An O atom (in C4H8O; bonded to C, and to 3 Ti of the surface) of reacted butanal (turned into C4H9O2 (with OH from the slab, on Ti)) on TiN(111), with a full layer of O in the places of the next N, and H on one O in three (coverage 1.08 per nm²) was studied in r2SCAN ΔSCF on r2SCAN+rVV10 geometries (remark: not checked against measurements; an idealized termination; other products may be lower), where its core-level O 1s binding-energy shift (relative to O bonded to C in gaseous butanal, after adding the adsorbate-free surface's work function) equals -3.02 eV, its initial-state part of the O 1s shift (relative to O bonded to C in gaseous butanal, after adding the adsorbate-free surface's work function) equals 0.42 eV and its final-state (screening) part of the O 1s shift (relative to O bonded to C in gaseous butanal, after adding the adsorbate-free surface's work function) equals -3.44 eV.